Computed values

Formula; Space group; Theory; Result
ScWReO8; P3m1, #156; rev-vdW-DF2; "density 4.93 g/cm³; energy above competing phases 0 meV/atom"
GeMe3(NMe2), 250 °C; -; PBE-D3; "saddle energy on oxide 0.00 eV; reaction energy on oxide -0.55 eV; log10 of the selectivity for oxide 7.19; log10 of the slower surface's coated share -6.70"